formula  symmetry  method  result
V$_{2}$Zn$_{3}$Pb$_{3}$TeO$_{14}$  P321  r²SCAN+rVV10  net magnetization 0.00 Bohr magnetons per atom
TiIn$_{2}$Br$_{6}$  R$\bar{3}$  r²SCAN+rVV10  formation energy from the elements -1.10 eV per atom
SrFeO$_{4}$B  P$\bar{6}$  r²SCAN  largest atomic magnetic moment 3.72 Bohr magnetons; saturation magnetization 0.00 T; energy by which FM order is favored over the best competing order -173 meV per magnetic atom
Rh$_{5}$GdH$_{4}$  Cccm  r²SCAN  formation energy from the elements -0.25 eV per atom
VMgCsO$_{4}$  P6$_{3}$  GGA-PBE  calculated bandgap energy 3.77 eV
La2GaAlO6  C2/m  HSE06  calculated bandgap energy 5.32 eV
LiSr2OsO6  I4/m  r²SCAN  energy required to liberate one O$_{2}$ molecule 3.77 eV per molecule; first-step weight loss due to O$_{2}$ release 2.6 %
VTlO$_{2}$F$_{2}$  P2$_{1}$/m  r²SCAN+rVV10  calculated density 5.90 g/cm^3; energy above the lowest-energy combination of other phases 22 meV atom⁻¹; cohesive energy 4.93 eV per atom
Mg$_{4}$CaGeSb$_{2}$  R$\bar{3}$m  HSE06  calculated minimum direct energy gap 1.57 eV
Pt$_{2}$PdSc$_{2}$  Ama2  r²SCAN  volume per atom 17.1 Å³ per atom
Cu6CoO8  Fm-3m  r²SCAN  largest atomic magnetic moment 2.41 Bohr magnetons; saturation magnetization 0.02 T; absolute value of the spin polarization at E$_{F}$ 5 %; energy by which FM order is favored over the best competing order 67 meV per magnetic atom
AlCr$_{2}$VZr$_{2}$  Cmcm  r²SCAN  calculated bandgap energy 0.00 eV